Calculated properties

orthorhombic Cd4MgHgSe4Te2 in Pmm2, #25, under 6 GPa by r2SCAN -> theoretical band gap 0.98 eV
tetragonal AuInSnTe4 (gold indium tin telluride) in I-4, #82 by GW (G0W0 from r2SCAN) -> theoretical band gap 0.91 eV
cubic intermetallic Mo3Au in Pm-3n, #223 by vdW-DF2 -> theoretical band gap 0.00 eV
tetragonal Pb2Sn2SSe3 in P4mm, #99 by LDA -> theoretical band gap 0.00 eV